Computed values

Crystal  Space group  Case  Functional  Remark  Result
amorphous Ga-Zn-O with Ga:Zn = 1:1  -  Zn atom (bonded to 3 O at 1.90 to 1.94 Å), quenched sample no. 5, free of defects  r2SCAN  such values missed their lab check; a learned potential made the glass  quadrupole coupling C_Q of ⁶⁷Zn 49.3 MHz; field-gradient asymmetry η 0.20
gas-phase reaction Mn(OAc)2 → Mn(OAc) + OAc  -  -  a collision-limit estimate on ωB97M(2)//PBE0-D3(BJ)  not checked against measurements  log10 of an upper bound on the high-pressure rate constant in s⁻¹ (200 °C) -32.7; log10 of an upper bound on the high-pressure rate constant in s⁻¹ (300 °C) -23.7; log10 of an upper bound on the high-pressure rate constant in s⁻¹ (400 °C) -17.3
reaction Ir(MeCp)(chd)* → Ir(cyclo[CH2CHCHCHCHCH])(MeCp)* + H* on Ir(211)  -  chd: 1,3-cyclohexadiene  harmonic transition-state theory on rev-vdW-DF2  this method missed its lab check on barriers; an adsorbate's ring lies on the surface, and has nearly left its metal; DFT didn't follow the whole path  log10 of the forward rate constant in s⁻¹ (200 °C) 2.5; log10 of the forward rate constant in s⁻¹ (300 °C) 4.3; log10 of the forward rate constant in s⁻¹ (400 °C) 5.5
first intermediate in the aqueous cleavage of the Ge-N bond of GeF3-NHGe(OH)3 (a cluster model of the oxidised surface of a nitride of Ge) by HF with H3O⁺  -  3 further explicit waters, etchant at 1 mol/L, its parts already together, associative path; at this point: adduct  B3LYP-D4/C-PCM  -  Ge-N distance (bond to the leaving group) 1.804 Å; Ge-O distance (new bond) 1.971 Å; angle between the new bond and the bond to the leaving group 90 degrees
monoclinic O₂Zr  P2₁/c  Ge_Zr-Fᵢ, charge 0, spin 1/2, about C1 symmetry, nucleus: Ge with 4 O at 1.80 to 1.83 Å, part of the defect, 3.57 Å from the atom with the most spin  HSE06  a lower, rearranged state exists  quadrupole coupling eQVzz/h of ⁷³Ge -32.9 MHz; field-gradient asymmetry η 0.12; net spin on the atom (in its Voronoi cell) 0.000 electrons
amorphous HfO₂ initially with 6.7 OH per nm², after 6.7 per nm² of the OH were replaced with Br  -  recoil ejection of HfBr2 from the surface, HfBr₂ given 11.31 eV along the outward surface normal as one unit, bound by 2 Hf-O and 1 Hf-Br bonds, Hf 2.07 Å beneath the top atom, 1.19 nm² cell, T = 0 K, one MD run, leaving fragment counted as the kicked atoms and any ligands that stayed on them, without those that detached  r2SCAN molecular dynamics  may be off, as the trajectory didn't conserve energy well; a learned potential made the glass  force pulling the departing fragment back (at 191.23 fs) 1.09 eV/Å; force pulling the departing fragment back (at 227.13 fs) 2.97 eV/Å; force pulling the departing fragment back (at 262.97 fs) 4.18 eV/Å; force pulling the departing fragment back (at 307.73 fs) 3.22 eV/Å; force pulling the departing fragment back (at 363.93 fs) 0.65 eV/Å
amorphous phase of In-Ga-Zn-O with 1:3:2 cation stoichiometry  -  O atom (bonded to 2 Ga and 1 Zn at 1.80 to 2.00 Å), quenched sample no. 6, free of defects  r2SCAN  such values missed their lab check; a learned potential made the glass; the sign means little, as η is near 1  quadrupole coupling C_Q of ¹⁷O 5.47 MHz; field-gradient asymmetry η 0.92
α-cristobalite SiO2(101) with 4.9 single silanols per nm²  -  band of the bend of OH bonded to Si (mixed with the Si-O stretch of OH bonded to Si; 2 modes per cell) at the reacting site before the step O-SiMe3* + MgCp2 → O-Mg(C5H5)* + Si(C5H5)Me3 (earlier: SiMe3(NMe2) binds at O-H and loses NMe2 as HNMe2), 1.6 nm² cell  rev-vdW-DF2  not checked against measurements  infrared intensity (per cell, field normal to the surface) 210 km/mol
LiF(100)  -  reaction Li* + F* + 2 CH3CN(g) → Li vacancy + LiF(CH3CN)2(g) at a top Li atom (originally bonded to 5 F), 1.18 nm² surface cell  RPBE//r2SCAN+rVV10  not checked against measurements  overall reaction energy per atom removed 2.01 eV
reactant complex of the gas-phase reaction Ru(C2H5)Cp(CO)2 + Si(OH)3(Si(OH)3) → Ru(Si(OH)3)(C2H5)(CO)2 + Si(OH)3(cyclo[CHCHCHCHCH])  -  singlet; second reactant: a molecular model of an oxygen vacancy, which is an Si-Si bond; surface modeled: silica  ωB97X-D3(BJ)  -  entropy at 298 K and 1 bar relative to the separated reactants -191.0 J/(mol K); total Hirshfeld charge on the first reactant's atoms 0.08 e
oxygen-vacancy–nitrogen complex near the interface of an amorphous HfO₂ film on amorphous In₂O₃  -  z = 2.4 Å into amorphous In₂O₃, with z = 0 at interface 1  TASK  one site in one model; shallow levels aren't counted; includes a wider rearrangement of the stack; a more oxidized form may be more stable  stable charge with the Fermi level at the VBM of amorphous In2O3 5 e
pristine TiN(100)  -  C atom (in C5O5W; bonded to O and W; one of 5 alike) of the adsorbed product of the step W(CO)6 → W(CO)5* + CO*, 0.86 nm⁻² coverage  r2SCAN ΔSCF on r2SCAN+rVV10 geometries  its lab check passed, but had no case like this; the program warned about the relaxation's electronic state; the product may have lower forms  core-level C 1s binding energy (from the Fermi level, calibrated to one measured line) 285.77 eV